Simulation summary

| Crystal | Case | Theory | Remark | Result |
|---|---|---|---|---|
| substitutional nitrogen impurity (N_O) in amorphous InGaZnO4 | O site originally coordinated by two Ga (1.84, 1.88 Å) and one Zn (2.03 Å), Fermi level at the CBM, referenced to ½N2 and ½O2 | DD-PBE0 | a learned potential made the glass; not checked against measurements, and a related check on crystals missed; one site in one model | formation energy of the defect in the +1 charge state 6.13 eV; formation energy of the defect in the -1 charge state 3.52 eV |
| interstitial H near the interface of SiO2 on the polar faces of Al0.25Ga0.75N | 4.8 Å into the Al0.25Ga0.75N from interface 2, the N face, (000-1), of Al0.25Ga0.75N against SiO2, bonded to 1 N at charge +1, bonded to 2 Al + 1 Ga at charge -1, Fermi level at the VBM of Al0.25Ga0.75N, against H2 molecules | HISS | one site in one model; not checked against measurements | formation energy, charge state +1 -1.46 eV; formation energy, charge state 0 3.07 eV; formation energy, charge state -1 5.34 eV |
| CH3CH2CH2C adsorbed on Si-terminated HfSi(210) (axes b < c < a) | - | RPBE//rev-vdW-DF2 | the same calculation in rev-vdW-DF2 missed its lab check | formation energy referenced to gas-phase CH4 and H2 4.00 eV |
| atomic P adsorbate/Ir(111) system | - | optB88-vdW//rev-vdW-DF2 | the same calculation in rev-vdW-DF2 missed its lab check | formation energy referenced to gas-phase PH3 and H2 -2.27 eV |